Simulation summary

With r²SCAN, we obtain for F at the Σ5 (210)[001] symmetric tilt grain boundary in fcc Cu (one solute atom per 0.86 nm²) (remark: not checked against measurements) a free-surface segregation energy from a substitutional site in bulk Cu (negative if bound) (solute left where the cleavage finds it) of -2.53 eV.